Computed values

With r2SCAN+SOC, we obtain for As3Ga4In2Sb3 in P31m a theoretical band gap of 0.00 eV.
Calculations on a (110)-oriented surface of As2LaU in P4/mmm (5.9 Å slab) with HSE06 yield a density of states within about 0.2 eV of the Fermi level of 0.140 states/eV per atom, a spin polarisation near the Fermi level of 77.58 % and a largest spin moment on one atom of 2.522 μB.
Calculations on As substituting for O (site 2 of 3) in Ruddlesden–Popper Sr3Ti2O7 in I4/mmm (1 in 14) with MACE-MPA-0 (machine-learned potential) yield a substitution energy of 5.61 eV.
Calculations on C2N2Nb3Ta in P-6m2 with PBEsol yield a density of states within about 0.4 eV of the Fermi level of 0.381 states/eV per atom.
With HSE06, we obtain for substitutional Fe on the Rh site (4-fold site) in La2P4PtRh3 in C222 (substitution level 1/9) (remark: doubtful: it includes the strain energy of another functional's geometry) a substitution energy of 0.59 eV.
Calculations on Br18Mg3MnSn2 in P-1 with r2SCAN yield a theoretical band gap of 0.54 eV.
Calculations on N3Nb2Ti in P-6m2 with PBEsol yield a density of states within about 0.4 eV of the Fermi level of 0.356 states/eV per atom.
With r2SCAN, we obtain for In5PAsSb3 in Imm2 a theoretical band gap of 0.00 eV.
Calculations on substitutional Co on the Pt site (4-fold site) in Pt2Si in P31m (substitution level 1/18) with r2SCAN yield a density of states within about 0.4 eV of the Fermi level of 0.302 states/eV per atom.
Calculations on a neutral O vacancy (5-fold site) in Mg6MnO8 in Fm-3m (30-atom cell) with TASK (remark: doubtful) yield a theoretical widest gap near the Fermi level of 0.906 eV.
Calculations on Sr2MoWO8 in I-4m2 with HSE06 yield a volume of 17.0 Å³ per atom.
Calculations on substitutional Ge on the Fe site in Fe2O3 in R-3c (substitution level 1/16) with PBEsol (remark: doubtful: the cell isn't fully relaxed) yield a density of states within about 0.4 eV of the Fermi level of 0.695 states/eV per atom, a spin polarisation near the Fermi level of -76.51 %, a net spin moment of the cell of 14 μB and a largest spin moment on one atom of 0.930 μB.
With PBEsol, we obtain for a neutral Y-on-Ag antisite (site 1 of 3) in YAg9Bi2 in C2/m (36-atom cell, from the pure elements) a formation energy of -0.88 eV.
With HSE06, we obtain for a (110)-oriented surface of ordered NiGa0.8Al0.2 in P4/mmm (8.2 Å slab) (remark: doubtful: it includes the strain energy of another functional's geometry) a surface energy of 1.35 J/m².
With rVV10, we obtain for an isolated sheet of Mo2S5TeW in Cm (layer number N = 1) a formation energy of -0.70 eV per atom.
With PET-OMat-S (machine-learned potential), we obtain for a neutral Zn vacancy in YZrZn4 in F-43m (24-atom cell, from the pure elements) a formation energy of 1.60 eV.
Calculations on substitutional F on the O site (site 2 of 2) in AtCs4O5 in I4 (substitution level 1/15) with r2SCAN+D3(BJ)-ATM yield a density of states within about 0.4 eV of the Fermi level of 0.198 states/eV per atom.
With rev-vdW-DF2, we obtain for a neutral vacancy on the Pt sublattice in HfPtS4 in P-3m1 (24-atom simulation cell, with respect to the elemental phases) a formation energy of 3.78 eV.
Calculations on AgMg2Y in Cmcm with HISS yield a density of states within about 0.4 eV of the Fermi level of 0.488 states/eV per atom.
Calculations on an isolated sheet of CdClI in P21/m (layer number N = 1) with HSE06+D3 yield an ionization energy of 7.12 eV.
Calculations on a (10-10)-oriented surface of AgScSn in P63mc (11.8 Å slab) with TASK yield a work function of 4.14 eV.
Calculations on the (101) surface of Pt4Pd5Ge4 in I4/m (3.7 Å film) with HISS yield a density of states within about 0.2 eV of the Fermi level of 0.361 states/eV per atom.
With r2SCAN, we obtain for a (010)-oriented surface of AuCl2K in C2/m (14.8 Å slab) an electron affinity of 2.30 eV.
Calculations on MgNiIn in Pnma with HSE03 yield a density of states within about 0.4 eV of the Fermi level of 0.390 states/eV per atom.
With PBEsol+DMFT, we obtain for Co4Fe4Ni5 in I4/m a largest lasting moment of a d shell in the paramagnet of 2.295 μB and a largest instantaneous moment of a d shell of 2.618 μB.
Calculations on a (111)-oriented surface of CdO in Pm-3n (7.2 Å slab) with HSE06 yield a theoretical smallest direct gap of 2.334 eV. In experiments on bulk CdO (Fm-3m), the smallest direct gap is 2.2 eV.
With optB88-vdW, we obtain for substitutional Ge on the As site (site 2 of 2) in As2In6PSb3 in P3m1 (substitution level 1/6) a substitution energy of 0.88 eV.
With HSE06, we obtain for a (10-11)-oriented surface of O12Sc6Te in R-3 (11.8 Å slab) a mean distance to the nearest neighbour of 1.952 Å, a distance between the film's outermost nuclei of 10.85 Å and a shortest distance between two atoms of 1.883 Å.
Calculations on an isolated sheet of Br3Pd in C2/m (3 monolayers) with r2SCAN+D3(BJ) (remark: doubtful: the cells may differ in a second way, such as a distortion that only some of them made, so their differences needn't come from the stated change) yield a density of states within about 0.2 eV of the Fermi level of 0.761 states/eV per atom.
With r2SCAN, we obtain for Co2P2Zr in Fmmm a magnetic moment of 0.27 μB per atom.
With r2SCAN, we obtain for PtNiGe in P4/nmm a density of states within about 0.4 eV of the Fermi level of 0.215 states/eV per atom.
Calculations on Nb substituting for Hf in half-Heusler HfIrSb in F-43m (1 in 16) with r2SCAN yield a substitution energy of 2.13 eV.